First-principles data

| Formula | Symmetry | Functional | Remark | Lowest optical phonon frequency at Γ (imaginary shown as negative) [cm⁻¹] |
|---|---|---|---|---|
| Sn3Ge2Si | Cm, #8 | PET-OMAD-S (machine-learned potential) | - | 49.31 |
| PdMgF4 | Cmmm, #65 | PBEsol | - | -131.8 |
| RuSc4Mg3 | P4/mmm, #123 | PET-OMat-S (machine-learned potential) | - | 66.52 |
| PdPtMg3 | Cmcm, #63 | PET-MAD-S 1.6 (machine-learned potential) | - | 51.87 |
| Cu4NiRh | P4/mmm, #123 | r2SCAN | - | 86.48 |
| Ni2Fe3Mn | C2/m, #12 | MACE-MPA-0 (machine-learned potential) | - | 117.3 |
| LaYPt2 | Amm2 | PBEsol | - | 66.96 |
| Ni2PtCo3 | I4_1/amd, #141 | r2SCAN | - | 91.28 |
| ZrNb4Mn5 | P4/mmm | MACE-MPA-0 (machine-learned potential) | - | 53.81 |
| Rh2HfY2 | P4/mbm, #127 | MACE-MPA-0 (machine-learned potential) | - | 44.69 |
| Ga3Co4Ge | P4/mmm, #123 | r2SCAN | doubtful | 70.81 |
| Co8W | I4/mmm, #139 | PBEsol | - | 138.9 |
| NbCu2 | P6/mmm | PBEsol | - | 109.9 |
| Mg5S4Se | I4/mmm, #139 | LDA | - | 77.74 |
| Zn6Se5Te | P31m | PET-OMAD-S (machine-learned potential) | - | 47.71 |
| BiCuSrS3 | P2_1/m, #11 | MACE-MPA-0+D3(BJ) (machine-learned potential) | - | 43.06 |
| AlAu6Y | C2/m, #12 | r2SCAN | - | 48.14 |
| Al2NiPd3Zr2 | P3m1, #156 | PBEsol | - | 89.91 |
| AlGaIrCa | R3m, #160 | MACE-MPA-0 (machine-learned potential) | - | 104.2 |
| MgSc3Zn | Cmcm | PBEsol | - | 94.66 |
| V2TiBaO8 | C2/m, #12 | PBEsol | - | 26.06 |
| ReWTaS6 | Cm, #8 | rVV10 | - | 97.88 |
| Mo8W2Ta | C2/m, #12 | PET-MAD-S 1.6 (machine-learned potential) | - | 113.3 |
| Co9WTa2 | P-3m1, #164 | PBEsol | - | 102.3 |